- gaseous TaO(NH2)3, name: triamidooxotantalum: binary-encounter-Bethe (BEB) theory on Hartree-Fock orbitals with an ωB97M-V threshold (remark: not checked against measurements; Hartree-Fock's electronic state may differ from DFT's) total electron ionization (EI) cross-section maximum 13.0 Å², peak position of the electron-impact ionization cross section 82 eV
- nitrogen substituting for oxygen in amorphous indium gallium zinc oxide (In:Ga:Zn = 3:2:1), O site, originally CN = 4 with r(Ga–O) = 1.85, 1.97 Å and r(In–O) = 2.25, 2.63 Å: HSE06 hybrid DFT (remark: a learned potential made the glass; not checked against measurements, and a related check on crystals missed; one site in one model; includes a lasting rearrangement of the glass) energy of the oxygen vacancy filling reaction with half a molecule of N₂ (defect charge 0 unfilled and -1 filled, Fermi level at the conduction band minimum, negative if favoured) -0.37 eV, energy of the oxygen vacancy filling reaction with half a molecule of N₂ (defect charge +2 unfilled and -1 filled, Fermi level at the conduction band minimum, negative if favoured) -0.13 eV
- cubic CdTe [F-43m], under (111)[11-2] shear, all other stress components relaxed: r2SCAN meta-GGA G (small strain) 10.5 GPa
- diffusion of the Si self-interstitial in bulk MnP-type NiSi: RPBE (remark: not checked against measurements; the defect's lowest form includes an antisite, and might come apart) migration barrier Em 1.05 eV
- amorphous InGaZnO_x (In/Ga/Zn molar ratio 2/1/2), O atom (bonded to 3 In and 1 Zn; 2.91 Å from the defect) at an O vacancy holding one H (charge +1; as H on metal; the missing O was bonded to 1 In and 2 Ga; nearest metals Ga at 2.1 Å, Ga at 2.4 Å, In at 2.7 Å, Zn at 3.2 Å and Zn at 3.2 Å): HSE06 on r2SCAN geometries (remark: such values missed their lab check; a learned potential made the glass) C_Q(¹⁷O) 2.31 MHz
- the gas-phase reaction [Ag(OH)]2 → 2 Ag(OH): a collision-limit estimate on PBE0-D3(BJ) (remark: not checked against measurements) log10 of an upper bound on the high-pressure rate constant in s⁻¹ at 200 °C -0.4, log10 of an upper bound on the high-pressure rate constant in s⁻¹ at 300 °C 2.7, log10 of an upper bound on the high-pressure rate constant in s⁻¹ at 400 °C 4.8
- Ir(PF₃)₃* → Ir(PF₃)₂* + PF₃* on Si-terminated IrSi(011) (lattice parameters b < a < c): RPBE//rev-vdW-DF2 (remark: this method puts whole depositions too far uphill) ΔE_rxn (species adsorbed separately) -0.31 eV
- hydrogen-passivated Si₀.₅Ge₀.₅(100)-(2×1) surface with a single H on every dimer atom, reaction AsH3 → AsH2* + H* (opening one of the surface's Si-Ge bonds), 1.22 nm² of surface per supercell: ωB97M-V//r2SCAN+rVV10 (remark: r2SCAN+rVV10 missed its lab check on barriers; one random arrangement of the alloy) activation energy from the adsorbed state 2.04 eV, ΔE‡ relative to the separated reactants 1.73 eV
- bare Ru(0001), (benzene)(1,3-cyclohexadiene)ruthenium adsorbed on a full inhibitor layer of (dimethylamino)trimethylsilane (bound by SiMe3(NMe2) → SiC5H14N* + ½ H2; 1.9 per nm²), 1.57 nm² cell: optB88-vdW//r2SCAN+rVV10 (remark: not checked against measurements) E_ads of the molecule (negative = bound) -0.78 eV
- TiN (100), bare, reaction [C4H9O3P]H* + HfCl4 → [C4H9O3P]HfCl3* + HCl at a full inhibitor layer of butylphosphonic acid (bound by BuPO3H2 → PC4H10O3* + ½ H2; 5.6 per nm²), less one molecule per cell,, 1.78 nm² of surface per supercell: r2SCAN+rVV10 (remark: not checked against measurements) energy of the adsorbed products relative to the separated reactants 0.72 eV
- gaseous ZrHCl2⁺, singlet, cation of: dichlorohydridozirconium: ωB97X-D3(BJ) zero-point vibrational energy 0.236 eV
- amorphous SiO2 with 4.1 F per nm², C atom (in C2H6Al; bonded to 3 H and Al; one of 2 alike) of reacted AlMe3 (split into C2H6Al (on F and O) and CH3 (on Si)), coverage 0.69 per nm²: HSE06 ΔSCF on r2SCAN+rVV10 geometries (remark: not checked against measurements; one small patch, and a learned potential made the glass; the surface is metastable, as it has a lower form; other products may be lower) C 1s BE shift from the vapor-phase AlMe3 value for C with bonds to 3 H and Al 0.12 eV